First-principles data

When I4/mcm TlSe(100) on I4/mcm TlInSe2(100), fit 2 is calculated with r²SCAN+rVV10, the W_sep is 0.679 J/m2, the shortest distance across the interface is 3.42 Å and the interface dipole Δ is -0.0148 eV.